{"compound": "gaseous Ti(SH)2", "system": "name: bis(sulfanyl)titanium", "method": "binary-encounter-Bethe (BEB) theory on G0W0 levels//ωB97X-D3(BJ)", "remark": "not checked against measurements", "electron-impact ionization rate coefficient (Maxwellian electrons, kT = 2 eV) [m³/s]": 7.6e-16, "electron-impact ionization rate coefficient (Maxwellian electrons, kT = 3 eV) [m³/s]": 5.1e-15, "electron-impact ionization rate coefficient (Maxwellian electrons, kT = 5 eV) [m³/s]": 2.7e-14, "electron-impact ionization rate coefficient (Maxwellian electrons, kT = 10 eV) [m³/s]": 1.2e-13}
{"compound": "gaseous GaMe3(NHMe2)", "system": "name: (dimethylamine)trimethylgallium", "method": "binary-encounter-Bethe (BEB) theory on G0W0 levels//ωB97X-D3(BJ)", "remark": "not checked against measurements", "electron-impact ionization rate coefficient (Maxwellian electrons, kT = 2 eV) [m³/s]": 6.3e-16, "electron-impact ionization rate coefficient (Maxwellian electrons, kT = 3 eV) [m³/s]": 4.8e-15, "electron-impact ionization rate coefficient (Maxwellian electrons, kT = 5 eV) [m³/s]": 3e-14, "electron-impact ionization rate coefficient (Maxwellian electrons, kT = 10 eV) [m³/s]": 1.6e-13}
{"compound": "gaseous Sn(hmds)2", "system": "name: bis(bis(trimethylsilyl)amido)tin", "method": "binary-encounter-Bethe (BEB) theory on G0W0 levels//ωB97X-D3(BJ)", "remark": "not checked against measurements", "electron-impact ionization rate coefficient (Maxwellian electrons, kT = 2 eV) [m³/s]": 1.9e-15, "electron-impact ionization rate coefficient (Maxwellian electrons, kT = 3 eV) [m³/s]": 1.4e-14, "electron-impact ionization rate coefficient (Maxwellian electrons, kT = 5 eV) [m³/s]": 9.1e-14, "electron-impact ionization rate coefficient (Maxwellian electrons, kT = 10 eV) [m³/s]": 4.6e-13}
{"compound": "gaseous SiF3(OH)", "system": "name: trifluoro(hydroxy)silane", "method": "binary-encounter-Bethe (BEB) theory on G0W0 levels//ωB97X-D3(BJ)", "remark": "not checked against measurements", "electron-impact ionization rate coefficient (Maxwellian electrons, kT = 2 eV) [m³/s]": 1.6e-17, "electron-impact ionization rate coefficient (Maxwellian electrons, kT = 3 eV) [m³/s]": 2.9e-16, "electron-impact ionization rate coefficient (Maxwellian electrons, kT = 5 eV) [m³/s]": 3.5e-15, "electron-impact ionization rate coefficient (Maxwellian electrons, kT = 10 eV) [m³/s]": 3e-14}
{"compound": "gaseous MoCp(NO)", "system": "name: (cyclopentadienyl)(nitrosyl)molybdenum", "method": "binary-encounter-Bethe (BEB) theory on G0W0 levels//ωB97X-D3(BJ)", "remark": "not checked against measurements; a ground state's spin is unsure; spin-contaminated", "electron-impact ionization rate coefficient (Maxwellian electrons, kT = 2 eV) [m³/s]": 1.7e-15, "electron-impact ionization rate coefficient (Maxwellian electrons, kT = 3 eV) [m³/s]": 9e-15, "electron-impact ionization rate coefficient (Maxwellian electrons, kT = 5 eV) [m³/s]": 4.2e-14, "electron-impact ionization rate coefficient (Maxwellian electrons, kT = 10 eV) [m³/s]": 1.8e-13}
{"compound": "gaseous TeH(hmds)", "system": "name: (bis(trimethylsilyl)amido)hydridotellurium", "method": "binary-encounter-Bethe (BEB) theory on Hartree-Fock orbitals with an ωB97M-V threshold", "remark": "not checked against measurements", "electron-impact ionization rate coefficient (Maxwellian electrons, kT = 2 eV) [m³/s]": 1.1e-15, "electron-impact ionization rate coefficient (Maxwellian electrons, kT = 3 eV) [m³/s]": 7.2e-15, "electron-impact ionization rate coefficient (Maxwellian electrons, kT = 5 eV) [m³/s]": 4.4e-14, "electron-impact ionization rate coefficient (Maxwellian electrons, kT = 10 eV) [m³/s]": 2.2e-13}
{"compound": "gaseous Fe(CO)5", "system": "name: pentacarbonyliron", "method": "binary-encounter-Bethe (BEB) theory on G0W0 levels//ωB97X-D3(BJ)", "remark": "not checked against measurements", "electron-impact ionization rate coefficient (Maxwellian electrons, kT = 2 eV) [m³/s]": 4e-16, "electron-impact ionization rate coefficient (Maxwellian electrons, kT = 3 eV) [m³/s]": 2.7e-15, "electron-impact ionization rate coefficient (Maxwellian electrons, kT = 5 eV) [m³/s]": 1.7e-14, "electron-impact ionization rate coefficient (Maxwellian electrons, kT = 10 eV) [m³/s]": 1e-13}
{"compound": "gaseous NiCl2(NH3)", "system": "name: amminedichloronickel", "method": "binary-encounter-Bethe (BEB) theory on G0W0 levels//ωB97X-D3(BJ)", "remark": "not checked against measurements", "electron-impact ionization rate coefficient (Maxwellian electrons, kT = 2 eV) [m³/s]": 3e-16, "electron-impact ionization rate coefficient (Maxwellian electrons, kT = 3 eV) [m³/s]": 2.6e-15, "electron-impact ionization rate coefficient (Maxwellian electrons, kT = 5 eV) [m³/s]": 1.7e-14, "electron-impact ionization rate coefficient (Maxwellian electrons, kT = 10 eV) [m³/s]": 9e-14}
{"compound": "gaseous Ge2H6", "system": "name: digermane", "method": "binary-encounter-Bethe (BEB) theory on G0W0 levels//ωB97X-D3(BJ)", "remark": "not checked against measurements", "electron-impact ionization rate coefficient (Maxwellian electrons, kT = 2 eV) [m³/s]": 2.7e-16, "electron-impact ionization rate coefficient (Maxwellian electrons, kT = 3 eV) [m³/s]": 2.4e-15, "electron-impact ionization rate coefficient (Maxwellian electrons, kT = 5 eV) [m³/s]": 1.6e-14, "electron-impact ionization rate coefficient (Maxwellian electrons, kT = 10 eV) [m³/s]": 8.1e-14}
{"compound": "gaseous Ge(NH2)3", "system": "name: triamidogermanium", "method": "binary-encounter-Bethe (BEB) theory on G0W0 levels//ωB97X-D3(BJ)", "remark": "not checked against measurements", "electron-impact ionization rate coefficient (Maxwellian electrons, kT = 2 eV) [m³/s]": 6.2e-16, "electron-impact ionization rate coefficient (Maxwellian electrons, kT = 3 eV) [m³/s]": 3.9e-15, "electron-impact ionization rate coefficient (Maxwellian electrons, kT = 5 eV) [m³/s]": 2.1e-14, "electron-impact ionization rate coefficient (Maxwellian electrons, kT = 10 eV) [m³/s]": 9.5e-14}
{"compound": "gaseous WCl5(py)", "system": "name: pentachloro(pyridine)tungsten", "method": "binary-encounter-Bethe (BEB) theory on G0W0 levels//ωB97X-D3(BJ)", "remark": "not checked against measurements", "electron-impact ionization rate coefficient (Maxwellian electrons, kT = 2 eV) [m³/s]": 9.5e-16, "electron-impact ionization rate coefficient (Maxwellian electrons, kT = 3 eV) [m³/s]": 7.9e-15, "electron-impact ionization rate coefficient (Maxwellian electrons, kT = 5 eV) [m³/s]": 5.1e-14, "electron-impact ionization rate coefficient (Maxwellian electrons, kT = 10 eV) [m³/s]": 2.6e-13}
{"compound": "gaseous Ga(NMe2)3", "system": "name: tris(dimethylamido)gallium", "method": "binary-encounter-Bethe (BEB) theory on G0W0 levels//ωB97X-D3(BJ)", "remark": "not checked against measurements", "electron-impact ionization rate coefficient (Maxwellian electrons, kT = 2 eV) [m³/s]": 1.2e-15, "electron-impact ionization rate coefficient (Maxwellian electrons, kT = 3 eV) [m³/s]": 7.5e-15, "electron-impact ionization rate coefficient (Maxwellian electrons, kT = 5 eV) [m³/s]": 4.2e-14, "electron-impact ionization rate coefficient (Maxwellian electrons, kT = 10 eV) [m³/s]": 2.1e-13}